Task: estimate the r²SCAN result for CuAu-I Ga$_{0.5}$Al$_{0.5}$As.
Answer: net magnetic moment μ 0.0 μB per atom

Task: estimate the r²SCAN result for Li2SrAl2O2N2 (space group P42/m).
Answer: net magnetic moment μ 0.0 μB per atom

Q: What does r²SCAN+rVV10 give for orthorhombic Mg$_{3}$WN$_{4}$ (space group Pmc2$_{1}$)?
A: The net magnetic moment μ is 0.0 μB per atom.

Q: What does r²SCAN+rVV10 give for hexagonal ScZrBi$_{2}$ (space group P$\bar{6}$m2)?
A: The net magnetic moment μ is 0.0 μB per atom.

Q: What does r²SCAN give for monoclinic ordered Mg$_{0.25}$Zn$_{0.75}$AlBO$_{4}$ (space group Pm)?
A: The net magnetic moment μ is 0.0 μB per atom.

Task: estimate the rev-vdW-DF2 result for hexagonal InS (indium(II) sulfide) (space group P$\bar{6}$m2).
Answer: net magnetic moment μ 0.0 μB per atom

Task: estimate the HSE result for monoclinic MgHfTa$_{2}$O$_{8}$ (space group C2/c).
Answer: net magnetic moment μ 0.0 μB per atom

Q: What does HSEsol give for monoclinic Pm$_{31}$CdN$_{31}$S (space group Cm) (remark: 4f moments left out)?
A: The net magnetic moment μ is 0.0 μB per atom.

Task: estimate the r²SCAN result for Fe4Sb5Te3 (space group P1).
Answer: net magnetic moment μ 0.0 μB per atom

Q: What does r²SCAN give for orthorhombic YMgAlSiO$_{6}$ (space group Ibca)?
A: The net magnetic moment μ is 0.0 μB per atom.

Q: What does r²SCAN+rVV10 give for rhombohedral NaSbS$_{2}$ (sodium metathioantimonite) (space group R$\bar{3}$m)?
A: The net magnetic moment μ is 0.0 μB per atom.

Q: What does r²SCAN give for CuAsTe (space group P21/m)?
A: The net magnetic moment μ is 0.0 μB per atom.

Q: What does r²SCAN give for WTa$_4$CN$_4$ (space group C2)?
A: The net magnetic moment μ is 0.0 μB per atom.

Task: estimate the r²SCAN result for rhombohedral Ba$_{4}$PtO$_{6}$ (space group R$\bar{3}$c).
Answer: net magnetic moment μ 0.0 μB per atom

Task: estimate the HSE result for tetragonal ZrSe$_{2}$ (zirconium(IV) selenide) (space group I4$_{1}$/amd).
Answer: net magnetic moment μ 0.0 μB per atom

Q: What does HSE give for Ac2Te3O12 (space group C2/c)?
A: The net magnetic moment μ is 0.0 μB per atom.